First-principles data

r2SCAN meta-GGA gives monoclinic BaAgAl (C2/m) a nearest-neighbour Ag–Al distance of 2.65 Å and a nearest-neighbour Ba–Ag distance of 3.38 Å.
r2SCAN meta-GGA predicts that triclinic Pd13Si2 (P-1) has a nearest-neighbour Pd–Si distance of 2.34 Å and a first-neighbor distance r(Pd–Pd) of 2.65 Å.
r2SCAN meta-GGA predicts that LaRh2Sb (Pnma) has a nearest-neighbour Rh–Sb distance of 2.63 Å and a nearest-neighbour La–Rh distance of 3.00 Å.
r2SCAN meta-GGA gives Y3CuSi3 (C2/m) a nearest-neighbour Cu–Si distance of 2.45 Å, a first-neighbor distance r(Si–Si) of 2.48 Å and a nearest-neighbour Y–Si distance of 2.92 Å.
r2SCAN meta-GGA gives rhombohedral Sr2Pd15Au2 (R-3m) a first-neighbor distance r(Pd–Pd) of 2.65 Å, a first-neighbor distance r(Au–Au) of 2.75 Å and a nearest-neighbour Sr–Au distance of 3.24 Å.
r2SCAN meta-GGA predicts that tetragonal Mn2Rh9Pd (P4/mmm) has a nearest-neighbour Mn–Rh distance of 2.68 Å, a first-neighbor distance r(Rh–Rh) of 2.68 Å and a nearest-neighbour Rh–Pd distance of 2.69 Å.
r2SCAN meta-GGA gives trigonal V2Mo3Cr4 (P-3m1) a nearest-neighbour V–Cr distance of 2.55 Å and a nearest-neighbour Mo–Cr distance of 2.58 Å.
r2SCAN meta-GGA gives tetragonal ordered Zr0.5Ti1.5As (I4mm) a first-neighbor distance r(Ti–Ti) of 2.64 Å, a nearest-neighbour Ti–As distance of 2.67 Å and a nearest-neighbour Zr–As distance of 2.71 Å.
r2SCAN+U+rVV10 gives monoclinic CuNpBr6 (C2) a nearest-neighbour Cu–Br distance of 2.40 Å and a nearest-neighbour Np–Br distance of 2.67 Å.
r2SCAN meta-GGA gives Sr3Mg2In (P-3m1) a nearest-neighbour Sr–Mg distance of 3.50 Å and a nearest-neighbour Sr–In distance of 3.51 Å.
r2SCAN meta-GGA predicts that Ba2YCu2InO7 (P4/mmm) has a nearest-neighbour Cu–O distance of 1.91 Å, a nearest-neighbour In–O distance of 2.01 Å, a nearest-neighbour Y–O distance of 2.39 Å and a nearest-neighbour Ba–O distance of 2.62 Å.
r2SCAN meta-GGA predicts that orthorhombic Na2SrBiF8 (Pmmm) has a nearest-neighbour Bi–F distance of 2.19 Å, a nearest-neighbour Na–F distance of 2.28 Å and a nearest-neighbour Sr–F distance of 2.42 Å.